{"compound": "AsGaInSb", "space_group": "#156", "system": "S_As, 1 of 9 replaced", "method": "PET-OMAD-S (machine-learned potential)", "ΔE_sub [eV]": -0.12}